Computed values

Cu3La3Sb4 in I-43d by r2SCAN meta-GGA => bulk elastic modulus 74 GPa
Co6Sc8KTe2 in P4/mmm by r2SCAN meta-GGA => bulk elastic modulus 49 GPa